Simulation summary

- gas-phase ion-pair formation e⁻ + Sn(OH)(dmamp) → Sn(dmamp)⁺ + OH⁻ + e⁻, dmamp: 1-dimethylamino-2-methyl-2-propoxo: PBE0-D3(BJ)//ωB97X-D3(BJ) (remark: not checked against measurements) 0 K thermochemical threshold energy 7.77 eV
- wurtzite GaN in P63mc, Ge on Ga's site next to O on N's site, charge 0: r2SCAN (remark: such values missed their lab check) initial-state N 1s core-level shift (CLS) in binding energy vs. pristine bulk, mean over 2 atoms 2.8 Å from the defect centre 0.07 eV, initial-state N 1s BE shift vs. pristine bulk (one atom, 2.9 Å from defect center) -0.03 eV, initial-state N 1s BE shift vs. pristine bulk (one atom, 3.0 Å from defect center) 0.21 eV, initial-state N 1s core-level shift (CLS) in binding energy vs. pristine bulk, mean over 4 atoms 3.2 Å from the defect centre 0.15 eV, initial-state N 1s core-level shift (CLS) in binding energy vs. pristine bulk, mean over 2 atoms 3.5 Å from the defect centre -0.08 eV, initial-state N 1s core-level shift (CLS) in binding energy vs. pristine bulk, mean over 2 atoms 3.7 Å from the defect centre -0.23 eV